Computed values

a HgSbTeI(010) slab (Cm) (4.2 Å film) was studied in HSE06 hybrid DFT, where its avg. NN distance rNN equals 2.719 Å, its vertical distance between the film's topmost and bottommost nuclei equals 4.070 Å and its smallest interatomic separation equals 2.685 Å.